Task: estimate the HSE06+D3(BJ) result for C16H8F2N2Se2 (P21/c) (remark: doubtful).
Answer: theoretical band gap 0.20 eV